Computed values

oxygen interstitial (O_i) in a-InGaZnO4 quenched at a rate of 270 K/ps, at a site where it rests at charge 0 as a peroxide ion, with O bonded to In at 2.18 Å, In at 2.21 Å, and O bonded to In at 2.11 Å | DD-PBE0 (remark: a learned potential made the glass; not checked against measurements, and a related check on crystals missed; a single hole may be bound too weakly; one site in one model) | (0/-1) level's depth below the conduction band minimum: 0.65 eV | (-1/-2) level's depth below the conduction band minimum: 1.90 eV | (0/-1) level relative to the valence band maximum: 2.96 eV | (-1/-2) level relative to the valence band maximum: 1.71 eV
nitrogen-on-oxygen substitutional defect in amorphous indium-gallium-zinc oxide (In:Ga:Zn molar ratio of 2:1:1), O site, first coordination shell in the undefected structure: 2 Ga (1.86, 1.90 Å) + 1 In (2.05 Å) | HISS (remark: a learned potential made the glass; not checked against measurements, and a related check on crystals missed; one site in one model) | (+1/-1) level's depth below the conduction band minimum: 1.12 eV | (+1/-1) level relative to the valence band maximum: 2.27 eV